{"compound": "SiH2Cl2* → SiHCl2* + H* on the Si-terminated CoSi2(111) surface with 3.4 acac/nm² preadsorbed", "system": "1.49 nm² cell, acac: acetylacetonate", "method": "RPBE//rev-vdW-DF2", "remark": "the layer has a lower arrangement that the search missed; the surface itself rearranges; counts from the reactant's rearranged layer; the top may be too high, as its layer is in a higher form than the reactant's; the clean surface's cell may differ in width; the clean surface's value is doubtful", "transition-state energy relative to that on the clean surface, both referenced to the gas phase [eV]": 1.80}